Calculated properties

Calculations on CoSi2 thermal ALD (CpCo(CO)2 → SiHCl3 → H2) on Co/Si-terminated CoSi2(110) (doses: 10 Pa for 2 s then 100 Pa for 10 s then 100 Pa for 10 s, with 5 s purges) with a mean-field microkinetic model on RPBE//rev-vdW-DF2 (worse than guessing on published processes) (remark: this model missed its lab check; the precursor already loosens a ligand as it lands; the model has no sink for the precursor's carbon, so any that stays limits growth; self-limited growth, off the film's composition) yield a net Co growth per cycle (400 °C) of 1.3 atoms/nm² and a net Si growth per cycle (400 °C) of 0.025 atoms/nm².
Calculations on thermal ALD of Co on Co(0001) from Co(EtCp)2, then H2O (doses: 10 Pa for 2 s then 100 Pa for 10 s, with 5 s purges) with a mean-field microkinetic model on r2SCAN+rVV10//rev-vdW-DF2 (worse than guessing on published processes) (remark: this model missed its lab check; the model has no sink for the precursor's carbon, so any that stays limits growth; saturation is unsure, as dense layers rebuild the surface; no growth of Co, with solid C favoured; that may be false, as this functional puts deposition too far uphill) yield a net Co growth per cycle (100 °C) of 0.00 atoms/nm² and a net Co growth per cycle (200 °C) of 0.00 atoms/nm².